Q: What does r2SCAN+rVV10 give for Mn(Ge) in alpha-GeSe (remark: this charge state isn't settled)?
A: The nearest-neighbour Mn–Se distance, charge state 0 is 2.57 angstrom, the Mn displacement from the ideal lattice site, charge state 0 is 0.61 angstrom, the nearest-neighbour Mn–Se distance, charge state -2 is 2.56 angstrom and the Mn displacement from the ideal lattice site, charge state -2 is 0.74 angstrom.